Calculated properties

With r2SCAN+rVV10, we obtain for C14H17NO3 (Cc, no. 9) a formation energy of -0.23 eV per atom. With r2SCAN, we obtain for Ce2 N3 Re1 (Immm, no. 71) a formation energy of -1.33 eV per atom. Calculations on Ge3 P3 Rb1 (Pmc21, no. 26) with r2SCAN+rVV10 yield a formation energy of -0.24 eV per atom. With r2SCAN, we obtain for Cu1 Ni1 Si2 Sr1 (I-4m2, no. 119) a formation energy of -0.44 eV per atom. With r2SCAN+rVV10, we obtain for PdTe2Se4 (Cmmm) a formation energy of -0.04 eV per atom. Calculations on Ho4N2S3 (C2/m) with r2SCAN yield a formation energy of -2.27 eV per atom. Calculations on Ba1 In4 Rh2 Sr1 (Amm2, no. 38) with r2SCAN yield a formation energy of -0.59 eV per atom. Calculations on Br1 Dy1 H1 I1 (R3m, no. 160) with r2SCAN+rVV10 yield a formation energy of -1.58 eV per atom. With r2SCAN, we obtain for Au1 Mg6 Pd1 (I4/mmm, no. 139) a formation energy of -0.36 eV per atom. Calculations on Ba1 Ce1 P2 (R-3m, no. 166) with r2SCAN+rVV10 yield a formation energy of -1.45 eV per atom. Calculations on O12 P4 Rb1 Yb1 (P21/c, no. 14) with r2SCAN yield a formation energy of -2.59 eV per atom. With r2SCAN, we obtain for O12 Sr4 Ti3 Zr1 (Pmmm, no. 47) a formation energy of -3.46 eV per atom. With r2SCAN+rVV10, we obtain for H1 I1 Se1 Tl2 (P21/m, no. 11) a formation energy of -0.42 eV per atom. With r2SCAN, we obtain for Ga1 O6 Sb1 Ti1 (P42nm, no. 102) a formation energy of -2.29 eV per atom. Calculations on Li2MgSbS4 (Imma) with r2SCAN yield a formation energy of -1.06 eV per atom. With r2SCAN+rVV10, we obtain for O1 Po1 Tl4 (P21/m, no. 11) a formation energy of -0.41 eV per atom. With r2SCAN+rVV10, we obtain for Cs1 Np1 Te5 Zr1 (Pmma, no. 51) a formation energy of -1.12 eV per atom. With r2SCAN+rVV10, we obtain for C12H8CdN10S2 (Aea2, no. 41) a formation energy of 0.07 eV per atom. With r2SCAN, we obtain for Au4 Ti1 Zn5 (P4/mmm, no. 123) a formation energy of -0.23 eV per atom. Calculations on Ag4 Al7 (C2/m, no. 12) with r2SCAN yield a formation energy of -0.01 eV per atom. With r2SCAN+U+rVV10, we obtain for Cl4 Cr1 Cs2 (Cmce, no. 64) a formation energy of -1.95 eV per atom. With r2SCAN, we obtain for Ba1 Np1 O6 Tb1 (P-31c, no. 163) a formation energy of -3.18 eV per atom. With r2SCAN+rVV10, we obtain for C12H16Cl3Cu3N4 (P-1, no. 2) a formation energy of -0.17 eV per atom. Calculations on C12H8CoN10 (C2/m, no. 12) with r2SCAN+rVV10 yield a formation energy of 0.18 eV per atom.